When tetragonal Al5Ir4Ta in P4/mmm, No. 123 is calculated with DFT-LDA (remark: doubtful: it includes the strain energy of another functional's geometry), the ΔEf is -0.82 eV atom⁻¹. We ran DFT (PBEsol) on the neutral Ba self-interstitial (Ba_i) in tetragonal BaLa4 in I4/mmm, No. 139 (25-atom host supercell, La-rich regime) and found that its formation energy E_f is 1.38 eV. We ran SevenNet-l3i5 (machine-learned potential) on tetragonal Al2SeSi in I-42d, No. 122 and found that its minimum optical phonon frequency ω_min at the Γ point (imaginary modes negative) is 92.50 cm-1. When a (11-20)-oriented trigonal Ga2LaMgNi2 surface in P-3m1, No. 164 (slab thickness = 8.4 Å) is calculated with DFT (PBEsol), the DOS within ~0.2 eV of EF is 0.723 states/eV per atom. We ran HSE03 on a (10-10)-oriented trigonal F6NiSn2 surface in P-3, No. 147 (slab thickness = 15.2 Å) and found that its ionisation energy is 6.95 eV. We ran DFT (PBEsol) on orthorhombic LaNNi2P in Cmcm, No. 63 and found that its DOS within ~0.4 eV of EF is 0.659 states/eV per atom. We ran rVV10 on a Br dopant on an I site (Br_I) (next to 3 Mg) in triclinic I6Mg2V in P-1, No. 2 (1 out of 24) and found that its total spin moment per cell is 12 μB and its maximum spin magnetic moment on a single atom is 2.737 μB. We ran DFT-LDA on a Bi dopant on a Se site (BiSe) (site 2 of 4) in trigonal Mo3Se4Te4Ti in P3m1, No. 156 (1 out of 12) (remark: doubtful: it includes the strain energy of another functional's geometry) and found that its energy of substitution is 1.68 eV.